Computed values

[rev-vdW-DF2] Mo(C6H6)2/Co(0001), clean surface, molecularly adsorbed at 1.19 per nm² (remark: partly dissociated, with a bond stretched by over 18%): shortest bond length between an Mo atom of the adsorbate and an Co atom of the surface = 2.49 Å